Simulation summary

We ran r2SCAN, Reuss's bound at 300 K on K2EuWO4(PO4) [Ibca] and found that its r2SCAN-calculated K_Reuss at room temperature is 48.7 GPa. We ran DFT-r2SCAN on Au6Hg5(21-30) [P6_3/mcm] and found that its E_surf is 0.64 J/m^2. We ran DFT-r2SCAN on RhPt2 [I4/mmm] and found that its atomic volume is 14.9 Å³ per atom. We ran DFT-PBEsol on CuGeSiP3 [Cm] and found that its formation energy per atom is -0.17 eV/atom. We ran DFT-r2SCAN on CuMgVO4 [Cmcm] and found that its atomic volume is 10.9 Å³ per atom. We ran r2SCAN+rVV10 on AgCdInS3 [I-42d] (elements: metals) and found that its lowest antisite pair formation energy is 0.27 eV. We ran r2SCAN+U on Ti2VO4 [Imma] and found that its shear modulus μ is 90 GPa and its E is 223 GPa. When ordered Sn0.5Si0.5NbP3O12 [R3] is calculated with r2SCANh, the atomic volume is 13.2 Å³ per atom. We ran DFT-HSE06 on Ag8Ga7MoO16 [R-3m] (remark: the magnetic order is undecided) and found that its magnetic moment per atom is 0.00 μ_B/atom. When Co16InSi15(111) [Fm-3m] is calculated with DFT-r2SCAN, the E_surf is 1.32 J/m^2. When a neutral vacancy on the sulfur sublattice in CaMgS2 [R-3m] is calculated with DFT-r2SCAN, the net moment change per monovacancy (ΔM_vac) is 0.00 μB. When CrFeSb4 [P2/m] is calculated with DFT-r2SCAN, the shear modulus μ is 48 GPa and the E is 114 GPa.